Simulation summary

Ni3In2 [P63/mmc], (10-10) surface, 9.0 Å film / HSE06 / computed electronic band gap 0.00 eV
TiTaNb2C3 [R3m] / HSE06 / computed electronic band gap 0.00 eV
orthorhombic Bi₂SiO₅ [Cmc2₁, no. 36] / HSE06 / computed electronic band gap 4.02 eV
Ga4Al2In2Te3SeS4 [Cm] / HSE06+D3(BJ) / computed electronic band gap 1.26 eV